Calculated properties

tetragonal Mn2BiCl in P4mm, tetragonal by MACE-MPA-0 (machine-learned potential) (remark: doubtful: it includes the strain energy of another functional's geometry) => enthalpy of formation 0.09 eV/atom
312 MAX phase Ti3C2Ge by LAK (remark: doubtful: it includes the strain energy of another functional's geometry) => enthalpy of formation -0.87 eV/atom
tetragonal Sr2ZrTiO6 in P4/mcc, tetragonal by PBE => enthalpy of formation -3.18 eV/atom
rhombohedral Sc2InAl2N5 in R-3m, rhombohedral by PET-MAD-S 1.6+D3(BJ) (machine-learned potential) => enthalpy of formation -1.47 eV/atom
wurtzite AlSb by PBE => enthalpy of formation -0.16 eV/atom; vs expt.: AlSb (cubic, F-43m): formation enthalpy -50.2 kJ/mol, or -0.26 eV/atom (298 K)
orthorhombic InAlPSb in Pmm2, orthorhombic by revPBE+D3(BJ) => enthalpy of formation -0.09 eV/atom
trigonal Ge7C in P3m1, trigonal by PBEsol => enthalpy of formation 0.35 eV/atom
orthorhombic HfZr3Se8 in Cmmm, orthorhombic by PBEsol => enthalpy of formation -1.03 eV/atom
rhombohedral Pb5C4Ge in R3m, rhombohedral by LDA => enthalpy of formation 1.36 eV/atom
trigonal PbSb4Te7 in P-3m1, trigonal by PBE+rVV10L (remark: doubtful: it includes the strain energy of another functional's geometry) => enthalpy of formation -0.16 eV/atom
hexagonal Au2Ge in P63/mmc, hexagonal by LDA (remark: doubtful: it includes the strain energy of another functional's geometry) => enthalpy of formation 0.10 eV/atom
cubic TiNi2Cu in Fm-3m, cubic by PBEsol => enthalpy of formation -0.30 eV/atom